Calculated properties

In15Ga9Te12AsSe11 (space group P31m)
functional: r2SCAN+D3(BJ)
lattice constant a: 7.066 Å
lattice constant c: 33.93 Å

Mg4Rh2SnGe (space group P-6m2), (11-20) surface, 4.4 Å film
functional: HSE06
remark: doubtful: it includes the strain energy of another functional's geometry
surface energy: 1.10 J/m2